First-principles data

r2SCAN+rVV10 gives a free-standing (210) slab of antipolar orthorhombic (Pbca) Hf0.5Zr0.5O2 with 8 cation layers (orientation given in the axes of a 10.0 × 5.2 × 5.1 Å cell, Hf planes alternating with Zr planes, 3 H2O per surface, in-plane cell area 73 Å²) (remark: not checked against measurements; sensitive to the arrangement of H) a mean bond length of OH bound to 3 cations (at the face with the higher vacuum level) of 2.29 Å and a mean Bader charge of OH bound to 3 cations (at the face with the higher vacuum level) of -0.70 e.